Computed values

Compound; Symmetry; Case; Functional; Remark; Result
orthorhombic RbIrO₃; No. 63; -; r²SCAN; -; DOS at E_F with SOC 0.23 per eV per atom
tetragonal NiRhNbO₆; No. 102; -; r²SCAN; -; Curie–Weiss θ 1.1 K
tetragonal MgCN₂; No. 122; at 300 K; r²SCAN; -; "phonon thermal conductivity (κ_ph) 5.8 W/mK; κ_L at 100 nm grain size 4.5 W/mK; thermal diffusivity of the lattice 3.0 mm²/s; C_v-weighted anharmonic phonon linewidth as % of frequency 1.5"
chalcopyrite CuBSe₂; -; Bᵢ defect; r2SCAN with HSE06 band edges; further charges may be stable; number of unpaired electrons (q = +1) 0.00